{"formula": "YbNbO4", "sg": "C2/c", "xc": "r2SCAN", "hole mass (at 5° from the normal to the bc plane) [m_e]": 2.3, "hole mass (at 5° from c) [m_e]": 4.5, "hole mass (along b) [m_e]": 15}
{"formula": "Fr3Ca2I2Cl5", "sg": "I4/mmm", "xc": "r²SCAN+rVV10", "hole mass (in the ab plane) [m_e]": 1.4}
{"formula": "monoclinic YIn₂AlS₆", "sg": "C2/c, no. 15", "xc": "r²SCAN+rVV10", "hole mass (along a) [m_e]": 0.70, "hole mass (normal to the ab plane) [m_e]": 1.2, "hole mass (along b) [m_e]": 4.0}
{"formula": "orthorhombic CsIn₃F₁₀", "sg": "Pmma, no. 51", "xc": "r2SCAN", "hole mass (along c) [m_e]": 5.4, "hole mass (along b) [m_e]": 14}
{"formula": "Sn4I7Br", "sg": "P3m1", "xc": "r²SCAN+rVV10", "hole mass (in the ab plane) [m_e]": 2.6, "hole mass (along c) [m_e]": 4.4}
{"formula": "Na3ErSc2Se6", "sg": "C2/m", "xc": "r2SCAN", "hole mass (along b) [m_e]": 0.45, "hole mass (along a) [m_e]": 0.45, "hole mass (normal to the ab plane) [m_e]": 4.3}
{"formula": "orthorhombic PdGaF₅", "sg": "Immm, no. 71", "xc": "r2SCAN", "hole mass (along c) [m_e]": 1.5, "hole mass (along a) [m_e]": 3.0, "hole mass (along b) [m_e]": 3.5}
{"formula": "tetragonal Rb₃SiF₇", "sg": "P4/mbm, no. 127", "xc": "r2SCAN", "hole mass (in the ab plane) [m_e]": 3.5, "hole mass (along c) [m_e]": 14}
{"formula": "triclinic Mn₃Fe₅O₁₂", "sg": "P1, no. 1", "xc": "r²SCAN+U", "hole mass (along c) [m_e]": 13}
{"formula": "Ba2TeSe", "sg": "R3m", "xc": "r²SCAN+rVV10", "hole mass (in the ab plane) [m_e]": 1.6, "hole mass (along c) [m_e]": 0.30}
{"formula": "monoclinic BiAuF₈", "sg": "P2₁/m, no. 11", "xc": "r²SCAN+rVV10", "hole mass (at 4° from [101]) [m_e]": 2.3, "hole mass (along b) [m_e]": 3.9, "hole mass (at 4° from [10−1]) [m_e]": 38}
{"formula": "Sr4BiSbBr2", "sg": "P2/m", "xc": "r²SCAN+rVV10", "hole mass (along b) [m_e]": 0.68, "hole mass (at 9° from c) [m_e]": 1.6, "hole mass (at 9° from the normal to the bc plane) [m_e]": 2.7}
{"formula": "NaCu2CmF8", "sg": "I422", "xc": "r2SCAN", "hole mass (in the ab plane) [m_e]": 30, "hole mass (along c) [m_e]": 21}
{"formula": "monoclinic C₁₃H₁₂N₄O₂", "sg": "P2₁/m, no. 11", "xc": "r²SCAN+rVV10", "hole mass (along b) [m_e]": 2.7, "hole mass (at 3° from the normal to the bc plane) [m_e]": 3.6, "hole mass (at 3° from c) [m_e]": 24}
{"formula": "PtSnSe4", "sg": "P2/m", "xc": "r²SCAN+rVV10", "hole mass (at 4° from c) [m_e]": 0.20, "hole mass (at 4° from the normal to the bc plane) [m_e]": 1.1, "hole mass (along b) [m_e]": 1.7}
{"formula": "orthorhombic Y₂ScN₃", "sg": "Immm, no. 71", "xc": "r2SCAN", "hole mass (along b) [m_e]": 0.43, "hole mass (along a) [m_e]": 0.55, "hole mass (along c) [m_e]": 0.58}